With DFT-PBE, we obtain for orthorhombic AgCuSn8 (C222, #21) (remark: doubtful: the k-mesh, or the interpolation on it, may be too coarse) a cell length a of 6.658 Å and a unit-cell parameter b of 11.72 Å.
Calculations on NbTiMo2Si8 (Pm) with DFT (r2SCAN) yield a N(E) within ~0.4 eV of EF of 0.463 states/eV per atom.